Simulation summary

crystal	symmetry	method	calculated largest spacing between adjacent energy levels near the Fermi level [eV]	calculated energy gap between occupied and unoccupied states [eV]
monoclinic Al2 Ca3 P4	#15	hybrid DFT (HSE06)	1.921	1.921